Calculations on WMoSe3Te (space group P3m1) with HSE06 yield a calculated widest band gap in the vicinity of the Fermi level of 1.180 eV and a calculated HOMO-LUMO energy gap ΔE<sub>HL</sub> of 1.180 eV.